First-principles data

With r2SCAN, we obtain for the perfect dislocation of pure screw character in AlP in F-43m (Burgers vector 1/2⟨110⟩, line along ⟨110⟩, core structure: glide set, reconstructed with a double period, dipole array with cores 19 Å apart) (remark: the same calculation in HSE06 missed its lab check) a highest filled level above the bulk valence band (with a bulk gap of 1.92 eV) of 0.30 eV and a lowest empty level above the bulk valence band (with a bulk gap of 1.92 eV) of 1.82 eV. Calculations on tricarbonyl(2,3-dimethylbutadiene)ruthenium adsorbed on clean (110) surface of molybdenum (1.12 nm² supercell) with optB88-vdW//r2SCAN+rVV10 (remark: not checked against measurements) yield a molecular adsorption energy (negative if bound) of -4.83 eV. With r2SCAN, we obtain for LaNi2Ge2 in I4/mmm a lattice constant a of 4.181 Å and a lattice constant c of 9.919 Å. Experimentally, it has a = 4.187, c = 9.918 Å (CeAl2Ga2 type). With HSE06, we obtain for Al on Si's site in α-quartz SiO2 in P3221 (net spin 1 μB at charge 0 and 0 μB at charge -1) (remark: such values missed their lab check) an emission width at 0 K (electron capture at charge 0) of 0.71 eV.